Simulation summary

Compound  Space group  System  Functional  Remark  Surface energy σ [J/m²]  measured
(0001)-oriented ilmenite CoTiO₃ surface  -  slab thickness = 9.3 Å  PBE  -  0.72  -
(111)-oriented NiSi₂ surface  Fm-3m, No. 225  slab thickness = 15.6 Å  r2SCAN  doubtful: it includes the strain energy of another functional's geometry  1.11  -
(101)-oriented Bi₂O₂Se surface  I4/mmm, No. 139  slab thickness = 3.7 Å  LDA  -  0.64  -
NiCuAl3  P3m1  (11-20) surface, 6.1 Å film  SevenNet-l3i5 (machine-learned potential)  -  1.34  -
(001)-oriented MoAlB MAB phase surface  Cmcm, No. 63  slab thickness = 7.7 Å  MS2  doubtful: it includes the strain energy of another functional's geometry  3.05  -
(111)-oriented vacancy-ordered double perovskite Rb₂SnBr₆ surface  Fm-3m, No. 225  slab thickness = 12.3 Å  PBEsol  -  0.06  -
rock-salt InSe  Fm-3m  (110) surface, 10.5 Å film  PET-OMat-S (machine-learned potential)  -  0.18  -
(11-20)-oriented AlB2-type VB₂ surface  P6/mmm, No. 191  slab thickness = 6.0 Å  r2SCAN  doubtful: it includes the strain energy of another functional's geometry  3.27  -
(110)-oriented zinc-blende AlAs surface  -  slab thickness = 10.1 Å  PBE+D3(BJ)  -  0.96  -
(10-11)-oriented GeBi₂S₂Te₂ surface  R-3m, No. 166  slab thickness = 10.6 Å  r2SCAN  doubtful: it includes the strain energy of another functional's geometry  0.03  -
(100)-oriented LaIrGe₃ surface  I4mm, No. 107  slab thickness = 11.2 Å  PET-OMat-S (machine-learned potential)  -  0.92  -
(010)-oriented Cu₂GeSe₃ surface  Cc, No. 9  slab thickness = 17.6 Å  PET-MAD-S 1.6 (machine-learned potential)  -  0.40  -
(11-20)-oriented ZrNbN₂ surface  P-6m2, No. 187  slab thickness = 4.6 Å  MACE-MPA-0 (machine-learned potential)  -  2.20  -
RuPdGe2  P21  (100) surface, 4.9 Å film  PBE  -  0.90  -
(311)-oriented Cu surface  Fm-3m, No. 225  slab thickness = 10.8 Å  PBEsol  -  1.93  Cu (Fm-3m): mean surface energy 1.65 J/m²
(110)-oriented Sc₃Al₂N₅ surface  I4/mmm, No. 139  slab thickness = 6.5 Å  PET-MAD-S 1.6+D3(BJ) (machine-learned potential)  -  1.58  -
(100)-oriented cubic GeTe surface  Fm-3m, No. 225  slab thickness = 17.9 Å  MACE-MPA-0 (machine-learned potential)  doubtful: the cells may differ in a second way, such as a distortion that only some of them made, so their differences needn't come from the stated change  0.07  -
(001)-oriented baddeleyite-type NbNO surface  P2₁/c, No. 14  slab thickness = 10.3 Å  LDA  doubtful: it includes the strain energy of another functional's geometry  2.05  -
(111)-oriented L12 AuCu₃ surface  -  slab thickness = 12.9 Å  EAM (force field)  -  1.31  -
(110)-oriented NaIn surface  Pm-3m, No. 221  slab thickness = 16.1 Å  LDA  doubtful: it includes the strain energy of another functional's geometry  0.39  -
(110)-oriented gamma-CuBr surface  F-43m, No. 216  slab thickness = 15.8 Å  PET-MAD-S 1.6 (machine-learned potential)  doubtful: the cells may differ in a second way, such as a distortion that only some of them made, so their differences needn't come from the stated change  0.04  -
(10-10)-oriented hexagonal ReB₂ surface  -  slab thickness = 5.0 Å  r2SCAN+D3(BJ)-ATM  doubtful: it includes the strain energy of another functional's geometry  3.43  -
(100)-oriented Ni₂GaAs surface  Pmn2₁, No. 31  slab thickness = 5.1 Å  MACE-MPA-0 (machine-learned potential)  -  1.16  -
(001)-oriented EuTe surface  Fm-3m, No. 225  slab thickness = 15.9 Å  revPBE  doubtful: it includes the strain energy of another functional's geometry  0.15  -